[DFT-r2SCAN] In7P4As3 (space group Cm), neutral As-on-In antisite (site 4 of 7), 42-atom cell: mean outward shift of the defect site's first shell of neighbours = -0.017 Å, largest shift of a host atom = 0.044 Å
[DFT-HSE06] Ag2SnSe3 (space group Cmc21), (010) surface, 3.7 Å film: calculated band gap = 1.84 eV [measured: bulk Ag2SnSe3 (phase not stated): band gap 0.81 eV (293 K, photoelectric gap, photoconductivity)]
[DFT-PBEsol] AlMn5Nb4 (space group P4/mmm) (remark: without LO-TO splitting): highest zone-center phonon frequency = 350 cm⁻¹
[DFT-PBEsol] NiLaGe (space group P4/nmm), (1 0 0) facet, film thickness 4.2 Å: surface energy = 1.17 J/m²
[DFT-PBEsol] Al2NbTi3C2 (space group P3m1): density of states within about 0.4 eV of the Fermi level = 0.388 states/eV per atom
[r²SCAN-L] Zr2B (space group R3m), neutral zirconium monovacancy (V(Zr)) (site 2 of 4), supercell size: 24 atoms: density of states within about 0.4 eV of the Fermi level = 0.835 states/eV per atom
[HSE12s] YInI6, neutral I vacancy in a sheet, 32-atom cell: calculated widest gap near the Fermi level = 1.716 eV, calculated gap between filled and empty levels = 0.780 eV, net spin moment of the cell = 1 μB, largest spin moment on one atom = 0.337 μB
[PET-OMAD-S (machine-learned potential)] Mg3Pt3Al2 (space group P63/mcm), neutral Mg-on-Pt antisite, 32-atom cell, from the pure elements: formation energy = 1.91 eV
[N12-SX] Hg2Cd2Se3Te (space group P1), neutral selenium monovacancy (V(Se)) (site 3 of 3), supercell size: 32 atoms: calculated widest gap near the Fermi level = 1.276 eV, calculated gap between filled and empty levels = 1.276 eV
[SG4] Al2Cu2NiPtTa2 (space group P-4m2): calculated band gap = 0.00 eV
[DFT (LDA)] SnNiCuAg (space group P2_1/m), (0 1 0) facet, film thickness 8.6 Å: work function = 4.74 eV
[DFT-r2SCAN] CoIr2 (space group I4/mmm), (1 1 0) facet, film thickness 9.4 Å: density of states within about 0.2 eV of the Fermi level = 1.289 states/eV per atom, spin polarisation near the Fermi level = -3.44 %, largest spin moment on one atom = 2.096 μB
[DFT-PBEsol] Y2GeSb, (001)-oriented film, thickness: approx. 8 Å, indexing: ordered cell, substitution: La for outermost Y: work function = 3.34 eV
[DFT-r2SCAN] In4P2AsSb (space group Pm), neutral antimony-on-indium antisite (Sb(In)) (site 7 of 8), supercell size: 32 atoms: calculated gap between filled and empty levels = 0.000 eV
[DFT-HSE06] AlCu2, (001)-oriented film, slab thickness of about 11 Å: calculated band gap = 0.00 eV
[DFT-r2SCAN] La2PdAgGe2 (space group P-6m2): density of states within about 0.2 eV of the Fermi level = 0.527 states/eV per atom